| Crystal | Symmetry | Functional | Remark | Result | expt. |
|---|---|---|---|---|---|
| tetragonal Hg2IBr | I4mm | r2SCAN+D4 | - | lattice energy 133.9 kJ/mol; lattice energy E_latt excluding the dispersion term 94.3 kJ/mol | - |
| DySBr | R-3m | PBE | 4f levels left out | theoretical min. direct gap 3.32 eV | - |
| Zn3InGaO6 | R3m | HSE06 | - | theoretical bandgap energy 2.8 eV | Zn3InGaO6 (amorphous): optical gap 2.95 eV (298 K, nominal target composition, film Zn content differs, Tauc plot) |
| cubic GdHfIr2 | Fm-3m | r²SCAN | - | atomic volume 19 A^3/atom | - |